TiNbC (R3m); r²SCAN; cell volume per atom: 13.7 Å³/atom
6H-silicon carbide (P6_3mc); GGA-PBEsol; unit-cell parameter a: 3.081 Å; lattice parameter c: 15.12 Å; mass per unit volume: 3.216 g/cm3; average nearest-neighbour interatomic distance: 1.886 Å; shortest Si nearest-neighbour distance: 1.885 Å; maximum first-shell bond length around silicon: 1.895 Å [expt.: a = 3.081, c = 15.11 Å (6H, ceramic, X-ray diffraction), density 3.21 g/cm³ (6H)]
BaHgO2 (R-3m), -0.5% biaxial strain in the (0001) plane; PBE0@PBE; computed smallest direct gap: 4.925 eV
TaTiCo6 (P-6m2); EAM (force field); c44: 56.16 GPa; ν_VRH: 0.348; speed of sound (longitudinal, polycrystalline): 5.259 km/s; shear sound speed (polycrystalline): 2.538 km/s; Debye temperature from elastic wave velocities: 366.7 K